r2SCAN meta-GGA run on a Si dangling bond (backed by two Ge and one Si) near the interface of HfO2/SiO2 on Si0.75Ge0.25(001) strained to Si, 0.6 Å into the Si0.75Ge0.25 from interface 4, the lower (001) face of Si0.75Ge0.25 against SiO2, total charge 0, reaction: Si-H + NH3 → Si-NH2 + H2 (remark: one path at one site in one model; the bonds that change differ from those named; an end point may not be fully relaxed; the path dips below its end; not checked against measurements) finished: energy of the final configuration relative to an isolated uncharged passivated centre and one NH3 molecule in vacuum = 0.69 eV
r2SCAN meta-GGA run on SiO2 on Si(001), Si dangling bond (backed by three Si, a model of the Pb1 centre) near the interface, 0.6 Å into the Si from interface 2, total charge 0, reaction: Si-H + NH3 → Si-NH2 + H2 (remark: one path at one site in one model; an end point may not be fully relaxed; not checked against measurements) finished: energy of the final configuration relative to an isolated uncharged passivated centre and one NH3 molecule in vacuum = 0.18 eV